At the HSE06 level, Fe_Mo–V_Se complex in free-standing monolayer 2H-MoSe2 (remark: a hybrid suits the metal reservoir poorly; not checked against measurements) shows a formation energy when neutral (from bcc Fe, bcc Mo and solid Se) of 4.82 eV. According to rev-vdW-DF2, Se on S's site beside a vacancy of S in the same plane in free-standing monolayer 2H-MoS2 (remark: a lower bound, as the guest's own compounds aren't counted; not checked against measurements) has a neutral-state formation energy at Mo-rich chemical potentials, with solid selenium as the Se source of 0.56 eV and a neutral-state formation energy at S-rich chemical potentials, with solid selenium as the Se source of 3.23 eV. According to r²SCAN+rVV10, P on W's site in free-standing monolayer 2H-WSe2 (remark: a lower bound, as the guest's own compounds aren't counted; not checked against measurements) has a formation energy in the neutral charge state in the W-rich limit, with P referenced to black P of 4.27 eV and a formation energy in the neutral charge state in the Se-rich limit, with P referenced to black P of 2.65 eV. According to r²SCAN+rVV10, P on N's site beside a vacancy of N in free-standing monolayer h-BN (remark: depends on the cell's size; a lower bound, as the guest's own compounds aren't counted; not checked against measurements) has a formation energy in the neutral charge state in the B-rich limit, with P referenced to black P of 5.54 eV and a formation energy in the neutral charge state in the N-rich limit, with P referenced to black P of 10.91 eV.